Simulation summary

a-InGaZnO4 cooled at a rate of 270 × 10¹² K/s, O atom (bonded to 1 Ga and 2 Zn; 3.64 Å from the defect) at interstitial H (charge -1; as a hydroxyl; nearest metals Ga at 2.4 Å, In at 2.6 Å, In at 2.6 Å, Zn at 3.0 Å and Ga at 3.2 Å) | r2SCAN (remark: not checked against measurements; a learned potential made the glass; it may ionize in a larger cell; metals trap two of the electrons, and in HSE06 such forms are almost never as stable as charge +1; includes a lasting rearrangement of the glass; without the cell's charged background, about 0.2 eV higher per unit of positive charge; with the core hole its sign may differ) | initial-state chemical shift of the O 1s binding energy from its mean in the defect-free film: -0.70 eV | initial-state contribution to the O 1s binding energy shift, referenced to the same atom with no defect present: -0.18 eV